| Crystal | Space group | System | Functional | Remark | Silver-107 anisotropic hyperfine interaction parameter b (with A∥ = a + 2b) [MHz] |
|---|---|---|---|---|---|
| rutile SnO2 | P42/mnm | Ag on Sn's site, charge -1, spin 1, about D2h symmetry, nucleus: Ag with 6 O at 2.12 to 2.14 Å, part of the defect and with the most spin | hybrid DFT (HSE06) | transition-metal guests' couplings missed their lab check; the orbital term is left out, and may be large | 2.97 |